First-principles data

When W2SeTe3 in Pm is calculated with vdW-DF-cx, the DOS near EF (about ±0.4 eV) is 0.295 states/eV per atom.
We ran PBEsol on Pt3Si2 in Cmcm and found that its DOS near EF (about ±0.4 eV) is 0.323 states/eV per atom.
When nitrogen substituting for oxygen (2-fold site) in CuAlSnO4 in Imma (12.5% N-doped) is calculated with PBE, the DOS near EF (about ±0.4 eV) is 0.216 states/eV per atom, the DOS spin polarization near EF is -58.96 %, the net spin magnetisation per cell is 1.083 Bohr magnetons and the highest spin moment of any atom is 0.331 Bohr magnetons.
We ran r2SCAN on neutral antisite sodium on the antimony sublattice in NaSb2 in Fd-3m (periodic cell with 48 atoms) (remark: doubtful) and found that its DOS near EF (about ±0.4 eV) is 0.212 states/eV per atom.
We ran PBE on germanium substituting for silicon in PtPdSi in F-43m (site fraction 1/8) and found that its DOS near EF (about ±0.4 eV) is 0.423 states/eV per atom.
We ran PBEsol on a neutral O vacancy in Hf2CO in R-3m (28-atom cell) and found that its DOS near EF (about ±0.4 eV) is 0.292 states/eV per atom.
When palladium substituting for silver in L12-ordered AgAu3 (site fraction 1/8) is calculated with r2SCAN, the DOS near EF (about ±0.4 eV) is 0.269 states/eV per atom.
We ran PBE on iodine substituting for sulfur (next to 3 Re) in SnReS4 in P-6m2 (site fraction 1/16) and found that its DOS near EF (about ±0.4 eV) is 0.450 states/eV per atom.
When niobium substituting for titanium in TiMoSe4 in P-6m2 (11.1% Nb-doped) is calculated with rev-vdW-DF2, the DOS near EF (about ±0.4 eV) is 0.338 states/eV per atom.
We ran PBEsol on palladium substituting for cobalt (12-fold site) in PtCo3Si4 in Amm2 (site fraction 1/12) and found that its DOS near EF (about ±0.4 eV) is 0.566 states/eV per atom, its DOS spin polarization near EF is -6.37 %, its net spin magnetisation per cell is 0.748 Bohr magnetons and its highest spin moment of any atom is 0.314 Bohr magnetons.
We ran r2SCAN+rVV10 on TaRuCoAl in P4mm and found that its DOS near EF (about ±0.4 eV) is 0.551 states/eV per atom.
When VMo2NbO8 in Cmm2 is calculated with WC, the DOS near EF (about ±0.4 eV) is 0.460 states/eV per atom.